DFT results

At the DFT (r2SCAN) level, an O_{i}⁰ center in InAg5F8 (No. 82) (28 atoms/cell) shows a total magnetization of the cell of 2 μ_B and a maximum atom-resolved spin moment of 0.860 μ_B.